Computed values

crystal  case  theory  remark  result
bilayer of H-MoSTe (S-Mo-Te from the bottom) in AbA CaC stacking  stacking listed bottom to top, anions in uppercase  LDA  not checked against measurements; rough, as the gap is nearly or fully closed  valence band maximum with respect to the top-surface vacuum level -3.551 eV; E_CBM w.r.t. the vacuum above the top surface -3.545 eV
SnSSe (Se-Sn-S from the bottom) on ZrS2 bilayer in AbC BcA stacking  stacking notation starts at the bottom, capitals mark anions, common in-plane lattice imposed on the layers  HSE06 on r2SCAN+rVV10 geometries  not checked against measurements  valence band maximum at the Γ point with respect to the top-surface vacuum level -6.816 eV; VBM weight on layer 1 from the bottom 0.00 %; VBM weight on layer 2 from the bottom 100 %; E_CBM(M) − E_vac (top side) -5.458 eV; fraction of the CBM probability density in layer 1 from the bottom 84 %; fraction of the CBM probability density in layer 2 from the bottom 16 %
bilayer of MoSiGeN4 (N-Si-N-Mo-N-Ge-N from the bottom) on MoSiGeN4 (N-Ge-N-Mo-N-Si-N from the bottom) in AbBcBbA CbBaBbC stacking  stacking listed bottom to top, anions in uppercase  rev-vdW-DF2 with spin-orbit coupling  not checked against measurements  valence band maximum at the Γ point with respect to the top-surface vacuum level -5.920 eV; VBM weight on layer 1 from the bottom 50 %; VBM weight on layer 2 from the bottom 50 %; EC(K) − E_vac,top -4.591 eV; fraction of the CBM probability density in layer 1 from the bottom 50 %; fraction of the CBM probability density in layer 2 from the bottom 50 %
HfSSe (S-Hf-Se upward) on HfSe2, AbC BaC stacked heterobilayer  stacking notation starts at the bottom, capitals mark anions, common in-plane lattice imposed on the layers  optB86b-vdW  not checked against measurements  valence band maximum with respect to the top-surface vacuum level -5.587 eV; E_CBM w.r.t. the vacuum above the top surface -5.212 eV
bilayer ZnBr2 on HfSe2 (CdI2-type, parallel, AbC AbC)  stacking notation starts at the bottom, capitals mark anions, common in-plane lattice imposed on the layers  r2SCAN+rVV10  not checked against measurements  valence band maximum at the Γ point with respect to the top-surface vacuum level -5.791 eV; VBM weight on layer 1 from the bottom 100 %; VBM weight on layer 2 from the bottom 0.00 %; E_CBM(M) − E_vac (top side) -4.894 eV; fraction of the CBM probability density in layer 1 from the bottom 99 %; fraction of the CBM probability density in layer 2 from the bottom 1 %
ZrSSe (S-Zr-Se upward) on ZrS2, AbC BaC stacked heterobilayer  stacking notation starts at the bottom, capitals mark anions, common in-plane lattice imposed on the layers  HSE06 on r2SCAN+rVV10 geometries  not checked against measurements  valence band maximum at the Γ point with respect to the top-surface vacuum level -6.413 eV; VBM weight on layer 1 from the bottom 0.00 %; VBM weight on layer 2 from the bottom 100 %; E_CBM(M) − E_vac (top side) -5.108 eV; fraction of the CBM probability density in layer 1 from the bottom 94 %; fraction of the CBM probability density in layer 2 from the bottom 6 %
monolayer H-MoTe2 on a polar monolayer of CuBiP2S6  √3×√3 on 1×1 cells, rotated by 30°, the polar layer strained to fit, the polar layer's dipole away from H-MoTe2, which lies on its side without the Cu  HSE06 on r2SCAN+rVV10 geometries  not checked against measurements  minus the ionisation energy measured to the vacuum above, at Γ in the supercell's folded Brillouin zone -5.217 eV; VBM weight on layer 1 from the bottom 0.00 %; VBM weight on layer 2 from the bottom 100 %; conduction band minimum relative to the vacuum above (at K in the supercell's folded zone) -3.803 eV; fraction of the CBM probability density in layer 1 from the bottom 90 %; fraction of the CBM probability density in layer 2 from the bottom 10 %
parallel bilayer of H-WTe2 on GaS in AbbA CaC stacking  stacking notation starts at the bottom, capitals mark anions, common in-plane lattice imposed on the layers  HSE06 on r2SCAN+rVV10 geometries  not checked against measurements  VBM energy at K with the top-side vacuum level set to zero -5.025 eV; VBM weight on layer 1 from the bottom 0.00 %; VBM weight on layer 2 from the bottom 100 %; EC(K) − E_vac,top -3.612 eV; fraction of the CBM probability density in layer 1 from the bottom 0.00 %; fraction of the CBM probability density in layer 2 from the bottom 100 %
an antiparallel bilayer of GaSe-type AlTe in AbbA BaaB stacking  sites lettered from the bottom, anions in capitals  rev-vdW-DF2  not checked against measurements  valence band maximum with respect to the top-surface vacuum level -5.234 eV; E_CBM w.r.t. the vacuum above the top surface -3.832 eV
a bilayer of MoSSe (S-Mo-Se from the bottom) on MoSSe (Se-Mo-S from the bottom) in AbA BcB stacking  under a vertical pressure of 4 GPa, sites lettered from the bottom, anions in capitals  HSE06 on r2SCAN+rVV10 geometries  not checked against measurements  valence band maximum at the Γ point with respect to the top-surface vacuum level -4.816 eV; VBM weight on layer 1 from the bottom 46 %; VBM weight on layer 2 from the bottom 54 %; EC(K) − E_vac,top -3.797 eV; fraction of the CBM probability density in layer 1 from the bottom 100 %; fraction of the CBM probability density in layer 2 from the bottom 0.00 %
AbbA BcA-stacked parallel MgBr2-on-GaSe heterobilayer  stacking notation starts at the bottom, capitals mark anions, common in-plane lattice imposed on the layers  rev-vdW-DF2 with spin-orbit coupling  not checked against measurements  E_VBM relative to the top-surface vacuum level, at k = Γ + 0.21(K − Γ) -5.818 eV; VBM weight on layer 1 from the bottom 96 %; VBM weight on layer 2 from the bottom 4 %; Γ-point CB edge position vs. top vacuum level -4.076 eV; fraction of the CBM probability density in layer 1 from the bottom 97 %; fraction of the CBM probability density in layer 2 from the bottom 3 %
α-In2Se3-type monolayer of AlGaSeTe2 with Te-Al-Se-Ga-Te stacking from the bottom  polarization-flipped form with the fourfold metal on top, at the lattice of the polar form with the fourfold metal at the bottom  LDA  not checked against measurements; the polar form is unstable  valence band maximum with respect to the top-surface vacuum level -4.392 eV; E_CBM w.r.t. the vacuum above the top surface -3.748 eV
parallel bilayer of boron phosphide in Ab Bc stacking  stacking listed bottom to top, anions in uppercase  LDA  not checked against measurements  valence band maximum with respect to the top-surface vacuum level -5.227 eV; E_CBM w.r.t. the vacuum above the top surface -4.563 eV
an antiparallel bilayer of GaSe-type AlSe on ZrS2 in AbC AccA stacking  sites lettered from the bottom, anions in capitals, strained to a common lattice  rev-vdW-DF2 with spin-orbit coupling  not checked against measurements  E_VBM relative to the top-surface vacuum level, at k = Γ + 0.24(K − Γ) -6.019 eV; VBM weight on layer 1 from the bottom 15 %; VBM weight on layer 2 from the bottom 85 %; E_CBM(M) − E_vac (top side) -5.348 eV; fraction of the CBM probability density in layer 1 from the bottom 99 %; fraction of the CBM probability density in layer 2 from the bottom 1 %
a CuInP2S6-type monolayer of AgBiP2Se6  relaxed from a polar start, dipole pointing up  r2SCAN+rVV10  not checked against measurements  E_VBM relative to the top-surface vacuum level, at k = Γ + 0.44(K − Γ) -5.775 eV; EC(K) − E_vac,top -3.937 eV
bilayer of GaSe-type Ga2SSe (Se-Ga-Ga-S from the bottom) on GaS in AbbA CbbC stacking  stacking notation starts at the bottom, capitals mark anions, common in-plane lattice imposed on the layers  optB86b-vdW  not checked against measurements  valence band maximum with respect to the top-surface vacuum level -6.155 eV; E_CBM w.r.t. the vacuum above the top surface -4.344 eV
HfSSe (Se-Hf-S from the top) on SnS2 in the AbC AbC stacking  stacking notation starts at the bottom, capitals mark anions, common in-plane lattice imposed on the layers  rev-vdW-DF2 with spin-orbit coupling  not checked against measurements  valence band maximum at the Γ point with respect to the top-surface vacuum level -5.780 eV; VBM weight on layer 1 from the bottom 0.00 %; VBM weight on layer 2 from the bottom 100 %; E_CBM(M) − E_vac (top side) -5.439 eV; fraction of the CBM probability density in layer 1 from the bottom 65 %; fraction of the CBM probability density in layer 2 from the bottom 35 %
bilayer of GaSe-type Ga2SSe (S-Ga-Ga-Se from the bottom) on PtSe2 in AbC BaaB stacking  stacking notation starts at the bottom, capitals mark anions, common in-plane lattice imposed on the layers  r2SCAN+rVV10  not checked against measurements  E_VBM relative to the top-surface vacuum level, at k = Γ + 0.21(K − Γ) -5.549 eV; VBM weight on layer 1 from the bottom 69 %; VBM weight on layer 2 from the bottom 31 %; conduction-band minimum (CBM) located 0.72 of the way from Γ to K, measured from the upper-surface vacuum level -4.078 eV; fraction of the CBM probability density in layer 1 from the bottom 99 %; fraction of the CBM probability density in layer 2 from the bottom 1 %
an NbOI2-type monolayer of TiOCl2  relaxed from a polar start  r2SCAN+rVV10  not checked against measurements; another form is lower than the polar one  E_VBM − E_vac,above at k = 0.50·ΓX -8.018 eV; Γ-point CB edge position vs. top vacuum level -5.638 eV
single-layer HfS2 stacked on polar single-layer CuBiP2S6  √3×√3/1×1 supercell, twist angle 30°, polar layer strained to match, its polarization pointing away from HfS2, which is on its Cu-free side  r2SCAN+rVV10  not checked against measurements  valence band maximum relative to the vacuum above (at 0.47 of the way from Γ to M in the supercell's folded zone) -6.401 eV; VBM weight on layer 1 from the bottom 98 %; VBM weight on layer 2 from the bottom 2 %; E_CBM − E_vac(above) at M of the supercell's folded zone -5.114 eV; fraction of the CBM probability density in layer 1 from the bottom 1 %; fraction of the CBM probability density in layer 2 from the bottom 99 %
bilayer of ZrSSe (S-Zr-Se from the bottom) on ZrSSe (Se-Zr-S from the bottom) in AcB CaB stacking  stacking listed bottom to top, anions in uppercase  r2SCAN+rVV10  not checked against measurements  valence band maximum at the Γ point with respect to the top-surface vacuum level -6.249 eV; VBM weight on layer 1 from the bottom 47 %; VBM weight on layer 2 from the bottom 53 %; E_CBM(M) − E_vac (top side) -5.224 eV; fraction of the CBM probability density in layer 1 from the bottom 62 %; fraction of the CBM probability density in layer 2 from the bottom 38 %
an α-In2Se3-type monolayer of Al2Se2Te (Se-Al-Se-Al-Te from the bottom)  the polar form is the one with its fourfold metal below, in the reversed form with its fourfold metal above, on the polar form's lattice  r2SCAN  not checked against measurements  valence band maximum with respect to the top-surface vacuum level -5.118 eV; E_CBM w.r.t. the vacuum above the top surface -2.722 eV
an antiparallel bilayer of CdI2-type ZnBr2 on SnS2 in AbC BaC stacking  sites lettered from the bottom, anions in capitals, strained to a common lattice  optB86b-vdW  not checked against measurements  valence band maximum with respect to the top-surface vacuum level -6.837 eV; E_CBM w.r.t. the vacuum above the top surface -5.331 eV
single-layer GaS stacked on polar single-layer CuGaP2Se6  √3×√3/1×1 supercell, twist angle 30°, polar layer strained to match, its polarization pointing away from GaS, which is on its Cu-free side  r2SCAN+rVV10  not checked against measurements  minus the ionisation energy measured to the vacuum above, at Γ in the supercell's folded Brillouin zone -5.736 eV; VBM weight on layer 1 from the bottom 100 %; VBM weight on layer 2 from the bottom 0.00 %; conduction band edge Ec at the supercell Γ point with respect to the vacuum above the slab -4.418 eV; fraction of the CBM probability density in layer 1 from the bottom 96 %; fraction of the CBM probability density in layer 2 from the bottom 4 %